DFT results

We ran r2SCAN+SOC on a neutral Ru-on-Ga antisite (next to 3 Ru and 6 Sc) in ScRuGa (P-62m) (27-atom cell, from the pure elements) (remark: doubtful: it includes the strain energy of another functional's geometry) and found that its formation enthalpy is 1.62 eV. When a neutral v_In center in La5Ag2In (I4/mcm) (32 atoms per supercell, pure elements as reference) is calculated with r2SCAN+SOC (remark: doubtful: it includes the strain energy of another functional's geometry), the formation enthalpy is 2.43 eV. We ran r²SCAN on In substituting for Zn (site 2 of 2) in CdHgZnTe3 (P3m1) (1 in 8) and found that its lattice constant a is 4.572 Å, its c-axis lattice parameter is 22.27 Å, its average distance from the dopant site to its 4 nearest neighbors is 2.902 Å and its relative change in mean atomic volume is 1.682 %. We ran PBEsol on Ba3SrRh2H10 (Pmm2) (remark: doubtful) and found that its direction-averaged hole mass m_h (harmonic mean) is 1.767 m_e. We ran r2SCAN+SOC on NbGe (P213) and found that its calculated VBM–CBM gap is 0.00 eV. We ran PET-OMat-S (machine-learned potential) on Ti2NbCN2 (I4mm) and found that its elastic constant C44 is 137.1 GPa, its Voigt-Reuss-Hill Poisson ratio ν_VRH is 0.244, its speed of sound (longitudinal, polycrystalline) is 8.816 km/s, its polycrystalline shear wave velocity is 5.130 km/s and its elastic-constant Debye temperature T_D is 777.3 K. When the (10-10) surface of MgTiN2 (R-3m) (3.5 Å film) is calculated with LDA (remark: doubtful: it includes the strain energy of another functional's geometry), the surface energy σ is 2.59 J/m². When Zr4Ti2NbN7 (R-3m) is calculated with HSE06, the formation energy is -1.69 eV per atom.